Computed values

Q: What does r²SCAN give for Ru on the Ni site in Hf3Co7Ni2 in No. 12 (substituted fraction x = 1/6)?
A: The density of states within about 0.4 eV of the Fermi level is 0.904 states/eV per atom and the spin polarisation near the Fermi level is -48.40 %.

Q: What does HSE03 give for FeSi in Pm-3m?
A: The density of states within about 0.4 eV of the Fermi level is 0.088 states/eV per atom.

Q: What does HISS give for Hf2ZrSnSe8 in No. 156?
A: The theoretical widest gap near the Fermi level is 1.308 eV and the theoretical gap between filled and empty levels is 1.308 eV.

Task: estimate the DD-PBE0 result for Sn substituting for Te in AgGaTe2 in I-42d (1 in 16).
Answer: theoretical widest gap near the Fermi level 0.456 eV and theoretical gap between filled and empty levels 0.456 eV
Experimentally, undoped AgGaTe2 (chalcopyrite, I-42d) has a band gap of 1.32 eV (300 K).

Task: estimate the r2SCAN+rVV10 result for P on the O site (next to 1 Hf and 2 Nb) in HfNb2VO8 in No. 65 (substituted fraction x = 1/16).
Answer: density of states within about 0.4 eV of the Fermi level 0.234 states/eV per atom, spin polarisation near the Fermi level 76.87 %, net spin moment of the cell 4.995 μB and largest spin moment on one atom 1.889 μB

Q: What does HISS give for the (10-10) surface of Mg2Ir3Sb in No. 164 (film thickness 11.5 Å)?
A: The theoretical band gap is 0.00 eV.

Q: What does r²SCAN give for Sn on the In site in LiInSi2O6 pyroxene (substituted fraction x = 1/4)?
A: The theoretical widest gap near the Fermi level is 3.088 eV and the theoretical gap between filled and empty levels is 0.302 eV.

Task: estimate the MS-PBEl result for the (11-20) surface of ordered In0.75Al0.25P in No. 166 (film thickness 9.5 Å).
Answer: density of states within about 0.2 eV of the Fermi level 0.268 states/eV per atom

Q: What does r²SCAN give for HfTaAg in No. 129?
A: The density of states within about 0.2 eV of the Fermi level is 0.802 states/eV per atom.

Task: estimate the r²SCAN result for Pd3Pt9Al4 in No. 38.
Answer: reflectance at 589 nm 60.27 %, refractive index at 589 nm 3.773, extinction coefficient at 589 nm 3.899, refractive index at 193 nm 1.768 and extinction coefficient at 193 nm 1.659

Task: estimate the r²SCAN result for the (010) surface of Cd4HgSeTe4 in No. 8 (film thickness 4.5 Å).
Answer: surface energy 0.21 J/m2

Task: estimate the GGA-PBEsol result for the (10-10) surface of Sc4Rh2NiGa in No. 166 (film thickness 5.2 Å).
Answer: surface energy 1.67 J/m2

Q: What does HSE06+D3 give for a 2D form of BiSbS3 in No. 12 (number of layers: 2)?
A: The ionization energy is 6.39 eV.

Task: estimate the N12 result for Bi on the S site (site 3 of 3) in Y3MnAlS7 in No. 173 (substituted fraction x = 1/14) (remark: not the ground state; doubtful: the moment doesn't fit the electron count, so bands are partly filled on this k-mesh).
Answer: net spin moment of the cell 8.504 μB and largest spin moment on one atom 3.767 μB

Q: What does GGA-PBEsol give for ZrVAg in P4/nmm?
A: The density of states within about 0.4 eV of the Fermi level is 0.896 states/eV per atom.

Q: What does GGA-PBEsol give for the (100) surface of AgCuSn in No. 139 (film thickness 6.2 Å)?
A: The mean distance to the nearest neighbour is 2.636 Å, the distance between the film's outermost nuclei is 4.136 Å and the shortest distance between two atoms is 2.604 Å.

Task: estimate the HSE result for the (100) surface of CsK2CdF5 in No. 71 (film thickness 8.7 Å).
Answer: mean distance to the nearest neighbour 2.384 Å, distance between the film's outermost nuclei 7.053 Å and shortest distance between two atoms 2.184 Å

Q: What does PET-OMAD-S (machine-learned potential) give for Se on the Sb site in In2Al2As3Sb in No. 156 (substituted fraction x = 1/4)?
A: The substitution energy is -0.90 eV.

Q: What does r2SCAN+SOC give for the (100) surface of BaMgAg2In in I-4m2 (6.8 Å film) (remark: doubtful: it includes the strain energy of another functional's geometry)?
A: The surface energy is 0.68 J/m2.

Q: What does rigid-ion Morse (force field) give for Ba2Sn3O8 in No. 12?
A: The volume is 16.4 Å³/atom.

Q: What does r²SCAN give for Ti2WAl in No. 225?
A: The energy of formation is -0.28 eV/atom.

Q: What does r²SCAN give for Al2In4N4SbP in No. 8?
A: The energy of formation is -0.29 eV/atom.

Task: estimate the HSE06+D3 result for a 2D form of NiO2 in No. 186 (1 monolayer).
Answer: theoretical band gap 3.14 eV

Task: estimate the DFT-LDA result for a neutral vacant Sr site in SrFe2PAs in No. 107 (25-atom supercell, elemental reference states) (remark: doubtful: it includes the strain energy of another functional's geometry).
Answer: defect formation energy 3.39 eV